DFT results

PBEsol predicts that Al2Sc3N5 (R-3m) (+2.4% biaxial strain in the (0001) plane) has a strain normal to the (0001) plane of -0.940 %. PBE+D3(BJ) gives Hf2ZrSe3Te3 (P3m1) (+0.5% biaxial strain in the (0001) plane) a strain normal to the (0001) plane of -0.200 %. PBEsol predicts that CsLaS2 (R-3m) (+2% biaxial strain in the (0001) plane) has a strain normal to the (0001) plane of -1.469 %. PBEsol predicts that In5P3As2 (R3m) (+2.4% biaxial strain in the (0001) plane) has a strain normal to the (0001) plane of -1.408 %.